Task: estimate the DFT-PBEsol result for Sn3NiBa in I4mm (-2% (001) biaxial strain).
Answer: DOS within ~0.2 eV of E_F 0.335 states/eV per atom, strain-induced change in total energy 8.166 meV per atom and average in-plane normal stress (+ tensile, − compressive) -2.711 GPa

Q: What does DFT-r2SCAN give for Pb3Mg2 in R-3m (shear strain of +3.6% between the [0001] and [11-20] directions) (remark: doubtful)?
A: The DOS within ~0.2 eV of E_F is 0.448 states/eV per atom.

Task: estimate the LDA (VWN) result for HfSeTe in P3m1 (3 GPa).
Answer: DOS within ~0.2 eV of E_F 0.244 states/eV per atom and ⟨v_F⟩ 4.049 10⁵ m/s

Task: estimate the DFT-r2SCAN result for Al3Fe4Ge in P4/mmm.
Answer: DOS within ~0.2 eV of E_F 0.847 states/eV per atom, spin polarisation of the electronic states near the Fermi level -63.78 % and largest local spin magnetic moment μ_spin 1.006 μ_B

Q: What does DFT-r2SCAN give for MgSrSi4 in P6/mmm?
A: The DOS within ~0.2 eV of E_F is 0.444 states/eV per atom, the polarization-averaged intraband plasma energy is 6.524 eV, the intraband plasma energy for polarisation parallel to the basal plane is 7.395 eV, the free-carrier plasma energy in the c direction is 4.282 eV, the directionally averaged resistivity–mean free path product is 10.67 10⁻¹⁶ Ω m² and the ρλ perpendicular to the c-axis is 8.533 10⁻¹⁶ Ω m².

Q: What does DFT-PBEsol give for Al2Ti6P in P-62m?
A: The DOS within ~0.2 eV of E_F is 0.837 states/eV per atom, the VRH shear modulus G is 65.95 GPa, the E_Hill is 169.7 GPa, the C11 is 226.0 GPa, the C12 is 73.00 GPa and the C13 is 111.2 GPa.

Task: estimate the r2SCAN+rVV10 result for BaPdNiGa in R3m.
Answer: DOS within ~0.2 eV of E_F 0.497 states/eV per atom and ⟨v_F⟩ 4.484 10⁵ m/s

Task: estimate the optB88-vdW result for InGaSb2 in R3m.
Answer: DOS within ~0.2 eV of E_F 0.050 states/eV per atom

Q: What does DFT-PBEsol give for VHf2SSe5 in P3m1 (in the Hf2SnSSe5 lattice)?
A: The DOS within ~0.2 eV of E_F is 0.366 states/eV per atom, the spin polarisation of the electronic states near the Fermi level is 75.14 % and the largest local spin magnetic moment μ_spin is 1.716 μ_B.

Q: What does DFT (LDA) give for MgNiY2 in P4/mmm (in the Y2NiZn lattice)?
A: The DOS within ~0.2 eV of E_F is 0.701 states/eV per atom.

Q: What does DFT (LDA) give for Cd3GeN in Pm-3m (in the Mg3GeN lattice)?
A: The DOS within ~0.2 eV of E_F is 0.379 states/eV per atom.

Task: estimate the DFT (LDA) result for TaVMoCu in F-43m.
Answer: DOS within ~0.2 eV of E_F 1.159 states/eV per atom, ⟨v_F⟩ 2.562 10⁵ m/s and largest local spin magnetic moment μ_spin 0.000 μ_B